{"compound": "monoclinic Sr-Ca-Au compound Sr2Ca2Au", "space_group": "No. 12", "system": "neutral point defect V_Ca (site 2 of 2), 30-site supercell", "method": "HSE06", "remark": "doubtful: a label or description may not fit the structure that was computed", "density of electronic states g(E) within roughly 0.4 eV on either side of the Fermi level [states/eV per atom]": 0.785}
{"compound": "cubic ordered Hf0.5Ti0.5Cr2", "space_group": "No. 216", "system": "neutral point defect Cr_Ti, 24-site supercell", "method": "r²SCAN+rVV10", "density of electronic states g(E) within roughly 0.4 eV on either side of the Fermi level [states/eV per atom]": 0.635}
{"compound": "rhombohedral magnesium copper selenide MgCu2Se2(10-11) slab", "space_group": "No. 166", "system": "10.0 Å slab", "method": "rev-vdW-DF2", "electron affinity [eV]": 4.66}
{"compound": "LiCdPSe4", "space_group": "I-4", "system": "(100) surface, 12.4 Å film", "method": "r²SCAN", "calculated band-gap energy [eV]": 2.23}
{"compound": "Ca2MgWN4", "space_group": "Pmn21", "method": "PET-MAD-S 1.6 (machine-learned potential)", "lowest Γ-point phonon frequency excluding acoustic modes (imaginary reported as negative) [cm⁻¹]": 99.42}
{"compound": "cubic zirconium bismuth antimonide Zr6BiSb", "space_group": "No. 200", "method": "HSE06", "density of electronic states g(E) within roughly 0.4 eV on either side of the Fermi level [states/eV per atom]": 1.063}
{"compound": "tetragonal Sc-Pd-Ga compound ScPd7Ga2", "space_group": "No. 139", "system": "point defect Li_Pd (4-fold site), x_Li = 14.3%", "method": "r²SCAN", "density of electronic states g(E) within roughly 0.4 eV on either side of the Fermi level [states/eV per atom]": 0.315}
{"compound": "tetragonal Y-Au-Zn compound Y4Au3Zn", "space_group": "No. 123", "method": "PBEsol", "density of electronic states g(E) within roughly 0.2 eV on either side of the Fermi level [states/eV per atom]": 0.643, "Voigt–Reuss–Hill shear modulus [GPa]": 35.74, "E_VRH [GPa]": 94.30, "elastic stiffness c11 [GPa]": 126.5, "elastic stiffness c12 [GPa]": 67.47, "elastic stiffness c13 [GPa]": 66.67}
{"compound": "rhombohedral Pt4BiSb3As4", "space_group": "No. 146", "method": "sX-LDA", "calculated band-gap energy [eV]": 0.00}
{"compound": "TiRhCuSn", "space_group": "F-43m", "system": "Hf substituting for Ti, 1 in 8", "method": "revPBE0", "calculated width of the largest electronic gap close to EF [eV]": 0.875, "calculated energy of the lowest unoccupied state relative to the highest occupied state [eV]": 0.875}
{"compound": "orthorhombic Ni-Fe-Cu compound Ni3Fe4Cu", "space_group": "No. 65", "method": "EAM (force field)", "average volume per atom [Å3/atom]": 11.5}
{"compound": "tetragonal Ti2Nb2CN3(110) slab", "space_group": "No. 123", "system": "4.3 Å slab", "method": "HISS", "remark": "doubtful: it includes the strain energy of another functional's geometry", "surface energy γ [J m-2]": 1.56}